Simulation summary

At the HSE06 level, orthorhombic BiSc2AlN4 (space group Pmmm) shows a lowest optical phonon at the zone centre (negative if imaginary) of -231.8 cm⁻¹. According to HSE06, Ag2CuSiTe4 (space group I-42m) has a density of states within about 0.2 eV of the Fermi level of 0.431 states/eV per atom. At the PBEsol level, tetragonal AgCuAl2Te4 (space group I-4) (+2% biaxial strain in the (100) plane) shows a lowest optical phonon at the zone centre (negative if imaginary) of 44.91 cm⁻¹. According to N12, orthorhombic Co3Pt3Ni2 (space group Fmmm) has a volume of 12.4 Å³/atom.